Calculated properties

## OH-terminated amorphous HfO2 (6.7 OH nm⁻²), reaction O-H* + Hf(NO3)4 → O-Hf(NO3)3* + HNO3 at a full inhibitor layer of butanethiol (bound by BuSH + OH* → C4H9S* + H2O; 3.3 per nm²), less one molecule per cell,, 1.19 nm² surface unit cell, gas-phase pressure of 10 Pa
transition-state theory on rev-vdW-DF2//r²SCAN+rVV10 results
remark: not checked against measurements; a higher saddle may lie on the way; an unconfirmed saddle; one patch of a glass that a learned potential made; with estimated vibrations
Arrhenius activation energy of the reaction from the adsorbed state at 250 °C: 0.46 eV
log k (base 10, k in s⁻¹) for the surface reaction from the adsorbed state at 250 °C: 8.7
log10 of the reaction probability per surface collision at 250 °C: 0.0

## TiN(100) (clean surface), bis(ethylcyclopentadienyl)ruthenium adsorbed on a full inhibitor layer of diethyl sulfide (bound by Et2S → C2H5S* + C2H5*; 2.2 per nm²), supercell area of 1.78 nm²
transition-state theory on optB88-vdW//r²SCAN+rVV10 results
remark: not checked against measurements; with estimated vibrations
Arrhenius E_des for intact molecular desorption at 250 °C: 0.97 eV
150 °C rate constant for desorption as the intact molecule, as log10(k/s⁻¹): 6.7
250 °C rate constant for desorption as the intact molecule, as log10(k/s⁻¹): 8.9
350 °C rate constant for desorption as the intact molecule, as log10(k/s⁻¹): 10.4